DFT results

Crystal; Method; Remark; Wetting energy per atom for monolayer 1 (relative to unstrained bulk metal, negative if wetting is favorable) [eV]; Differential formation energy per atom of monolayer 2 (reference: unstrained bulk metal) [eV]; Differential formation energy per atom of monolayer 3 (reference: unstrained bulk metal) [eV]; Energy per unit area to cover the bare substrate with one monolayer taken from the bulk metal [J m⁻²]; First-layer binding energy per atom with respect to isolated gas-phase atoms (positive if bound) [eV]
pseudomorphic Au/ML-WSe2, where ML denotes a single layer of WSe2; DFT (PBEsol); the same calculation in r2SCAN+rVV10 missed its lab check on wetting; 1.44; 0.14; 0.01; 2.49; 2.29